Computed values

Compound & System & Theory & Remark & ω_harm [cm-1] \\
\hline
α-cristobalite SiO2(101) with 4.9 single silanols per nm² & band of the O-H stretch of OH bonded to Hf and Si (one mode per cell) at the reacting site after the step O-HfCl(OH)2* + H2O → O-Hf(OH)3* + HCl (earlier: HfCl4 binds at O-H and loses Cl as HCl, then H2O replaces the grafted group's Cl with OH, releasing HCl (twice)), 1.6 nm² cell & DFT-PBEsol & such values missed their lab check in r2SCAN+rVV10; the product may have lower forms & 3540 \\